Calculated properties

Crystal	Symmetry	Functional	Result
Nb$_6$PdAs	Pm$\bar{3}$	PBEsol	volumetric mass density 9.17 g/cc; density of states at the Fermi level 1.68 per eV per atom
Pt4ZnGaSi	P4/mmm	PBEsol	magnetic moment per atom 0.00 μ_B/atom
NaLaSnI$_3$Br$_3$	P3	r2SCAN with spin-orbit coupling	spin splitting at the bottom of the conduction band with the r2SCAN meta-GGA 22 meV; r2SCAN share of the spin texture along one axis near the VBM 50 %; valence-band-edge spin splitting calculated with r²SCAN 14 meV; r2SCAN Rashba coefficient α$_R$ at the valence band maximum 0.20 eV Å; r2SCAN VBM valley splitting 0.000 meV
strontium carbonate	Ama2	r2SCAN, for one domain at 0 K	magnitude of the longitudinal piezoelectric coefficient d$_{33}$ along c 15.1 pC/N